DFT results

formula & symmetry & system & method & result \\
\hline
CdSnO2 & P4mm & - & DFT (LDA) & wavenumber of the lowest-lying optical phonon at the Brillouin zone centre (negative if imaginary) 115.8 1/cm \\
InAsOF5 & C2/m & - & SevenNet-0 (machine-learned potential) & wavenumber of the lowest-lying optical phonon at the Brillouin zone centre (negative if imaginary) 26.41 1/cm \\
ZrSiC2 & R3m & - & PET-OMat-S (machine-learned potential) & wavenumber of the lowest-lying optical phonon at the Brillouin zone centre (negative if imaginary) 136.8 1/cm \\
Cd2SeTe & R3m & - & PBEsol+D3(BJ) & wavenumber of the lowest-lying optical phonon at the Brillouin zone centre (negative if imaginary) 24.70 1/cm \\
CaGeS2 & R-3m & - & SevenNet-0 (machine-learned potential) & wavenumber of the lowest-lying optical phonon at the Brillouin zone centre (negative if imaginary) -108.4 1/cm \\
B1 HfC & - & sheared by +1.12% between the [001] and [110] axes & DFT (LDA) & wavenumber of the lowest-lying optical phonon at the Brillouin zone centre (negative if imaginary) 455.2 1/cm \\
BiSbSe3 & Cm & - & DFT (LDA) & wavenumber of the lowest-lying optical phonon at the Brillouin zone centre (negative if imaginary) 35.66 1/cm \\
ScLuF6 (scandium lutetium fluoride) & P2/m & - & DFT-PBEsol & wavenumber of the lowest-lying optical phonon at the Brillouin zone centre (negative if imaginary) -80.17 1/cm; average high-frequency dielectric constant 2.664; direction-averaged n(0) 1.632 \\